First-principles data

We ran HSE06 on LaRu2In2B in P4/mmm and found that its enthalpy of formation is -0.50 eV/atom.
When 2H-WS2 in P63/mmc (under +4.5% shear between [0001] and [1-100]) is calculated with rVV10, the theoretical lowest direct band-gap energy E_dir is 1.697 eV. In experiments on unstrained WS2 (P63/mmc), the smallest direct gap is 1.98 eV (300 K, A exciton transition energy, exciton binding not added).